Computed values

| Compound | Space group | Case | Method | Remark | Result |
|---|---|---|---|---|---|
| cubic PrRh3C | Pm-3m | electrons | r2SCAN + spin-orbit coupling | The undoped crystal's own electrons and holes change the coefficient by 10 μV/K or more up to 10²¹ per cm³ at 300 K, up to 10²¹ at 600 K and up to 10²¹ at 900 K, and the second set's often at heavier doping and lower temperature too. Those values hang on the overlap, and on giving electrons and holes the same relaxation time. r2SCAN can close a real gap. In the DFT code and without spin-orbit coupling, HSE06 gives these bands no gap | S at carrier concentration 1e+18 cm⁻³ and T = 300 K -6 μV/K; S at carrier concentration 1e+19 cm⁻³ and T = 300 K -6 μV/K; S at carrier concentration 1e+20 cm⁻³ and T = 300 K -6 μV/K; S at carrier concentration 1e+21 cm⁻³ and T = 300 K -7 μV/K |
| trigonal ordered Cd0.5Zn0.5Te | P3m1 | - | r2SCAN+rVV10 and r2SCAN | - | largest thickness-shear coupling k² 1.6 %; highest transverse thin-film piezoelectric coefficient e31,f 0.23 C m⁻²; maximum energy harvesting figure of merit 0.6 GPa |